Task: estimate the r²SCAN result for an O atom (bonded to 4 In; 2.43 Å from the defect) at an O vacancy (charge +2; the missing O was bonded to 3 In and 1 Zn; nearest metals In at 2.1 Å, Zn at 2.2 Å, In at 2.4 Å, In at 2.9 Å and Ga at 3.0 Å) in a-InGaZnO<sub>4</sub> (remark: not checked against measurements; a learned potential made the glass; without the cell's charged background, about 0.2 eV higher per unit of positive charge; with the core hole its sign may differ).
Answer: initial-state O 1s core-level binding energy shift relative to the O average in the defect-free film 0.53 eV and initial-state contribution to the O 1s binding energy shift, referenced to the same atom with no defect present 0.24 eV